Calculated properties

- sapphire (Al₂O₃), Nb-on-Al substitution, charge -1, spin 3/2, about C3 symmetry, nucleus: Al with 6 O at 1.81 to 1.98 Å, 3.55 Å from the atom with the most spin, mean of 3 alike: PBEsol on HSE06 geometries (remark: the isotropic part lacks core polarization) isotropic ²⁷Al hyperfine coupling a 8.75 MHz, axial ²⁷Al hyperfine coupling b (A∥ = a + 2b) 0.57 MHz
- AlN, pair made of a Ge-on-Al substitution and a Zr-on-Al substitution, charge +1, spin 1/2, about Cs symmetry, nucleus: Al with 4 N at 1.87 to 1.92 Å, 2.94 Å from the atom with the most spin, mean of 2 alike: PBEsol on HSE06 geometries (remark: this charge is never the stable one; the isotropic part lacks core polarization) isotropic ²⁷Al hyperfine coupling a 10.8 MHz, axial ²⁷Al hyperfine coupling b (A∥ = a + 2b) -0.49 MHz